First-principles data

monoclinic Bi₂Se₃O₉ [#14], p-type conduction
functional: HSE
remark: The holes are so heavy that they may hop rather than move in bands, which the calculation assumes
largest ratio of power factor to scattering time at 600 K: 4.9 ×10¹⁰ W/(m K² s)
largest ratio of power factor to scattering time at 900 K: 5.8 ×10¹⁰ W/(m K² s)